{"compound": "K2AuIBr4", "space_group": "C2/m", "method": "mBEEF", "remark": "doubtful", "hole conductivity effective mass (directional harmonic mean) [mₑ]": 0.286}
{"compound": "trigonal Al4P2AsSb", "space_group": "No. 156", "method": "r2SCAN+rVV10", "hole conductivity effective mass (directional harmonic mean) [mₑ]": 0.290}
{"compound": "monoclinic ordered MoSe1.6Te0.4", "space_group": "No. 8", "method": "r²SCAN", "hole conductivity effective mass (directional harmonic mean) [mₑ]": 1.026}
{"compound": "monoclinic Cs2TiF4Cl2", "space_group": "No. 12", "method": "r²SCAN", "remark": "doubtful", "hole conductivity effective mass (directional harmonic mean) [mₑ]": 3.839}
{"compound": "trigonal SrPtWO6", "space_group": "No. 149", "method": "r²SCAN", "hole conductivity effective mass (directional harmonic mean) [mₑ]": 1.573}
{"compound": "monoclinic AgInSe2O8", "space_group": "No. 12", "method": "GAM", "remark": "doubtful", "hole conductivity effective mass (directional harmonic mean) [mₑ]": 4.055}
{"compound": "wurtz-stannite Ag2ZnSiS4", "method": "GGA-PBEsol", "hole conductivity effective mass (directional harmonic mean) [mₑ]": 1.075}
{"compound": "monoclinic CdHgZn2Se4", "space_group": "No. 6", "method": "GGA-PBEsol", "remark": "doubtful: the gap is so narrow that the bands may be inverted", "hole conductivity effective mass (directional harmonic mean) [mₑ]": 0.090}
{"compound": "monoclinic ZrSnPtS6", "space_group": "No. 8", "system": "free-standing 2D crystal, 1-layer", "method": "r2SCAN+rVV10", "hole conductivity effective mass (directional harmonic mean) [mₑ]": 0.409}
{"compound": "tetragonal FrCs2NbO4", "space_group": "No. 121", "method": "vdW-DF-cx", "remark": "doubtful", "hole conductivity effective mass (directional harmonic mean) [mₑ]": 3.362}
{"compound": "La4AlGa3O12", "space_group": "P-1", "method": "HSE", "remark": "doubtful", "hole conductivity effective mass (directional harmonic mean) [mₑ]": 1.686}
{"compound": "monoclinic RbK2Ag3C6", "space_group": "No. 12", "method": "GGA-PBEsol", "hole conductivity effective mass (directional harmonic mean) [mₑ]": 0.981, "G_VRH [GPa]": 15.71, "Hill-averaged Young's modulus [GPa]": 40.55, "maximum zone-centre phonon frequency ω_max of the modelled cell [cm-1]": 1980, "formation energy referenced to the P4/mmm phases of KAgC2 and RbAgC2 [meV atom⁻¹]": 2.788, "Poisson's ratio (Hill)": 0.291}
{"compound": "tetragonal Ca4GeTe4S", "space_group": "No. 79", "method": "r²SCAN", "hole conductivity effective mass (directional harmonic mean) [mₑ]": 0.678, "median optical transition energy [eV]": 4.539, "formation energy referenced to the I4 phases of Ca4GeS5 and Ca4GeTe5 [meV atom⁻¹]": 24.34}
{"compound": "AuInTe2", "space_group": "P21", "method": "GGA-PBEsol", "remark": "doubtful: the gap is so narrow that the bands may be inverted", "hole conductivity effective mass (directional harmonic mean) [mₑ]": 0.351}
{"compound": "monoclinic ZnCdSn2S2Cl4", "space_group": "No. 12", "method": "r2SCAN+rVV10", "hole conductivity effective mass (directional harmonic mean) [mₑ]": 1.557, "formation energy referenced to the Cmcm phases of CdSnSCl2 and ZnSnSCl2 [meV atom⁻¹]": -2.645}
{"compound": "orthorhombic RbNa2Bi", "space_group": "No. 59", "method": "r2SCAN+rVV10", "remark": "doubtful: the gap is so narrow that the bands may be inverted", "hole conductivity effective mass (directional harmonic mean) [mₑ]": 0.154}
{"compound": "monoclinic Cd2Si2SbPAs2", "space_group": "No. 5", "method": "TASK", "hole conductivity effective mass (directional harmonic mean) [mₑ]": 0.197}
{"compound": "Al3Sc6InGa2N12", "space_group": "P-1", "method": "r2SCAN+rVV10", "hole conductivity effective mass (directional harmonic mean) [mₑ]": 0.647}
{"compound": "rhombohedral SrCaNI", "space_group": "No. 166", "method": "r2SCAN+D3(BJ)-ATM+SOC", "remark": "doubtful", "hole conductivity effective mass (directional harmonic mean) [mₑ]": 3.220}
{"compound": "monoclinic Cs6RbKAu4P4", "space_group": "No. 8", "method": "HSE", "hole conductivity effective mass (directional harmonic mean) [mₑ]": 1.075, "formation energy referenced to the Pm phases of Cs3KAu2P2 and Cs3RbAu2P2 [meV atom⁻¹]": -0.188}
{"compound": "monoclinic CoAsP", "space_group": "No. 14", "method": "optPBE-vdW", "remark": "doubtful", "hole conductivity effective mass (directional harmonic mean) [mₑ]": 0.476}
{"compound": "Pb2Cl5F", "space_group": "I4mm", "method": "r²SCAN", "hole conductivity effective mass (directional harmonic mean) [mₑ]": 1.268}
{"compound": "rhombohedral indium(II) sulfide", "space_group": "No. 166", "system": "free-standing 2D crystal, 3-layer", "method": "DFT-LDA", "hole conductivity effective mass (directional harmonic mean) [mₑ]": 4.491}
{"compound": "monoclinic BaSr3Sn2O8", "space_group": "No. 8", "method": "GGA-PBEsol", "remark": "doubtful", "hole conductivity effective mass (directional harmonic mean) [mₑ]": 4.648}
{"compound": "In2Al3P4Sb", "space_group": "R3m", "method": "LAK", "hole conductivity effective mass (directional harmonic mean) [mₑ]": 0.297}
{"compound": "orthorhombic BaPb4Se5", "space_group": "No. 71", "method": "BEEF-vdW", "remark": "doubtful", "hole conductivity effective mass (directional harmonic mean) [mₑ]": 0.272}
{"compound": "SnSeS", "space_group": "Pc", "method": "GLLB-SC", "hole conductivity effective mass (directional harmonic mean) [mₑ]": 0.610}
{"compound": "rock-salt barium monoxide", "method": "rev-vdW-DF2", "hole conductivity effective mass (directional harmonic mean) [mₑ]": 1.011}
{"compound": "Mo4TeS7", "space_group": "R3m", "method": "rev-vdW-DF2", "hole conductivity effective mass (directional harmonic mean) [mₑ]": 0.933, "formation energy referenced to the R3m phases of MoS2 and MoTe2 [meV atom⁻¹]": 11.48}
{"compound": "Rb2TeCl4I2", "space_group": "I4/m", "method": "HSE", "hole conductivity effective mass (directional harmonic mean) [mₑ]": 1.786}
{"compound": "Zn2SiO4", "space_group": "I-42m", "method": "BEEF-vdW", "hole conductivity effective mass (directional harmonic mean) [mₑ]": 2.015, "G_VRH [GPa]": 37.55, "Hill-averaged Young's modulus [GPa]": 100.1, "stiffness matrix element C11 [GPa]": 132.6, "stiffness matrix element C12 [GPa]": 76.49}
{"compound": "W2S3Te", "space_group": "C2/m", "method": "DFT-LDA", "hole conductivity effective mass (directional harmonic mean) [mₑ]": 0.839}